A neutral Sr-site vacancy (V_Sr) (site 2 of 2) in Fe2NbSr3O9 in P-3m1, no. 164 (simulation box of 45 atoms) was studied in r2SCAN, where its average outward breathing displacement of the defect's nearest neighbours equals 0.086 angstrom and its largest displacement magnitude among host-lattice atoms equals 0.096 angstrom.

Within HSE06, a (010) film of Cs2HOCl (about 9 Å thick (on the ordered crystal's own axes), with Rb for the outermost Cs) is found to have a calculated lowest direct band-gap energy E_dir of 4.655 eV.

Within r2SCAN, a Zn atom occupying a Pd lattice site (Zn_Pd) in GaPd2Mn in P4/mmm, no. 123 (substituted fraction x = 1/16) is found to have a density of states within about 0.4 eV of the Fermi energy of 0.435 states/eV per atom, a near-EF spin polarization of -30.62 %, a total spin moment per cell of 34.21 μB and a largest on-site spin moment of 4.059 μB.

An atomically thin sheet of Ge2SeTe in Pmc21, no. 26 (3 layers thick) was studied in HSE06 (remark: doubtful: the cells may differ in a second way, such as a distortion that only some of them made, so their differences needn't come from the stated change), where its calculated lowest direct band-gap energy E_dir equals 0.677 eV.

Within LAK, SnGeSeTe(11-20) surface in R3m, no. 160 (6.3 Å slab) is found to have a conduction band minimum below the vacuum level of 4.1 eV.

Within LDA, AgTiZr(001) surface in P4/nmm, no. 129 (9.3 Å slab) (remark: doubtful: it includes the strain energy of another functional's geometry) is found to have a surface energy γ of 1.8 J m⁻².

Within PBEsol, a neutral F vacancy in alpha-cristobalite BeF2 in P41212 (48-atom cell, Be-rich) is found to have an E_form of 2.2 eV.

Within PET-OMat-S (machine-learned potential), Ag3PtAu4Al8 in P1 is found to have a volume per atom of 17 Å3/atom.